NbTaP2 (Pmm2, #25)
functional: PBEsol
remark: doubtful: the average over energy may be far from the value at the Fermi level itself, and can even change the other way
mean density of states in a window of roughly ±0.4 eV centred on E_F: 0.235 states/eV per atom